First-principles data

trigonal Al3Ga3N4Sb2 (space group P3m1) by r2SCAN-L (remark: doubtful) -> optical reflectivity at a wavelength of 589 nm 70.83 %, real refractive index (589 nm) 0.941, extinction coefficient k at 589 nm 3.022, extinction coefficient k at 193 nm 1.620
cubic SnHgCa2 (space group Fm-3m) by PBEsol -> optical reflectivity at a wavelength of 589 nm 58.71 %, real refractive index (589 nm) 2.143, extinction coefficient k at 589 nm 3.299, real refractive index (193 nm) 0.702, extinction coefficient k at 193 nm 1.310
tetragonal CoRuZr4 (space group I422) by r²SCAN -> optical reflectivity at a wavelength of 589 nm 56.91 %, real refractive index (589 nm) 3.396, real refractive index (193 nm) 1.091, extinction coefficient k at 193 nm 2.334
Co3Pt2PdNi2 (space group Pmmm) by PBEsol -> optical reflectivity at a wavelength of 589 nm 71.50 %, real refractive index (589 nm) 2.585, real refractive index (193 nm) 1.209, extinction coefficient k at 193 nm 1.704
Fe5Al3 (space group Cmmm), -0.75% uniaxial strain along [001] by r²SCAN (remark: doubtful: it relaxed to a cell whose proportions differ from the given one's by over 8%) -> optical reflectivity at a wavelength of 589 nm 50.62 %, real refractive index (589 nm) 3.097, extinction coefficient k at 589 nm 2.881, real refractive index (193 nm) 1.924, extinction coefficient k at 193 nm 1.975
NaCl-type mercury oxide, I4/mmm before relaxation by LDA -> optical reflectivity at a wavelength of 589 nm 31.88 %, real refractive index (589 nm) 2.973, extinction coefficient k at 589 nm 1.294, real refractive index (193 nm) 1.478, extinction coefficient k at 193 nm 1.520; vs expt.: HgO (montroydite, orthorhombic, Pnma): refractive index = 2.5 (at 589 nm, single value)
tetragonal Ag2Pd5Zr (space group I4/mmm) by LAK -> optical reflectivity at a wavelength of 589 nm 61.36 %, real refractive index (589 nm) 3.804, extinction coefficient k at 589 nm 4.037, real refractive index (193 nm) 0.821, extinction coefficient k at 193 nm 1.694
Mn3TeO6 (space group R-3) by r²SCAN (remark: doubtful: two programs disagree under PBEsol) -> optical reflectivity at a wavelength of 589 nm 13.20 %, real refractive index (589 nm) 2.134, extinction coefficient k at 589 nm 0.109